DFT results

Crystal, Symmetry, experimental value, Functional, Result
SnS6, P-1, -, hybrid DFT (HSE06), theoretical direct gap E_g^dir 1.76 eV
CsCl-type caesium auride, -, "optical gap 2.5 eV (strong excitonic absorption threshold, weaker absorption at lower energies, optical absorption)", hybrid DFT (HSE06), theoretical direct gap E_g^dir 1.82 eV; theoretical band-gap energy (incl. SOC) 1.14 eV
CsPaSe3, P63/mmc, -, HSEsol, theoretical direct gap E_g^dir 1.46 eV; volumetric mass density 5.69 g/cm3; ΔE vs. competing phases -32 meV/atom
CuAsF5, No. 4, -, r2SCAN+rVV10, theoretical direct gap E_g^dir 2.09 eV
TlAuZr, No. 216, -, hybrid DFT (HSE06), theoretical direct gap E_g^dir 0.92 eV
RuNbSe4, No. 12, -, r2SCAN+rVV10, theoretical direct gap E_g^dir 0.20 eV
RhCd3O6, No. 206, -, hybrid DFT (HSE06), theoretical direct gap E_g^dir 0.87 eV
C28H26O2N8S16, P-1, -, HSE06+D3, theoretical direct gap E_g^dir 1.83 eV; volumetric mass density 1.66 g/cm3
MgSe, P42/mnm, "MgSe (zinc blende, F-43m): band gap 4.05 eV (300 K)", hybrid DFT (HSE06), theoretical direct gap E_g^dir 3.61 eV; theoretical band-gap energy (incl. SOC) 3.54 eV
CsBa2Be2BC6O18, No. 122, -, hybrid DFT (HSE06), theoretical direct gap E_g^dir 6.73 eV; volumetric mass density 3.31 g/cm3; ΔE vs. competing phases 26 meV/atom
CoCuNaSe2, No. 156, -, hybrid DFT (HSE06), theoretical direct gap E_g^dir 1.00 eV
GaAg3SiO5, No. 1, -, DFT (r2SCAN), theoretical direct gap E_g^dir 1.49 eV